{"formula": "GaRuFeNb", "sg": "No. 216", "xc": "r2SCAN meta-GGA", "occupation n_4d per Nb atom": 4.1, "centre of gravity of the occupied Nb 4d states with respect to the top of the valence band [eV]": -3.46, "occupation n_3d per Fe atom": 6.9, "centre of gravity of the occupied Fe 3d states with respect to the top of the valence band [eV]": -1.91, "occupation n_4d per Ru atom": 7.4, "centre of gravity of the occupied Ru 4d states with respect to the top of the valence band [eV]": -3.14}